DFT results

formula & symmetry & functional & mass per unit volume [g/cm^3] & signed distance to the hull of all other phases (positive above) [meV atom⁻¹] & cohesive energy [eV/atom] \\
\hline
monoclinic Ac$_{4}$BiSb$_{3}$O$_{4}$ & No. 6 & r2SCAN+rVV10 & 8.29 & 13 & 5.59 \\